First-principles data

LAK with a full core hole on r²SCAN geometries run on amorphous In-Zn oxide (In:Zn = 1:3), O atom (neighbours Zn at 1.91 Å (which has 4 O), Zn at 1.93 Å (4 O), Zn at 1.98 Å (4 O), Zn at 1.99 Å (4 O)), defect-free, quenched sample 7, 1 eV broadening, energy scale calibrated to ZnO's measured peak (remark: such values missed their lab check; a learned potential made the glass) finished: onset of the O K-edge absorption (where the cross-section reaches 0.25 Mb) = 532.30 eV, centroid of the O K-edge absorption (over 528 to 548 eV) = 538.69 eV, peak energy of the O K-edge absorption (1st of 3 peaks) = 535.4 eV, peak energy of the O K-edge absorption (2nd of 3 peaks) = 537.9 eV, peak energy of the O K-edge absorption (3rd of 3 peaks) = 545.3 eV
HSE06 (relaxed in HSE06) run on Cl on O's site in amorphous In-Ga oxide (In:Ga = 1:5), mean over sites (remark: a learned potential made the glass; not checked against measurements; the sites that gave a value needn't be typical) finished: reaction energy of filling the O vacancy (negative if favourable) (from ½Cl2, charge +2 when empty and +1 when filled, Fermi level at the conduction band minimum) = -2.20 eV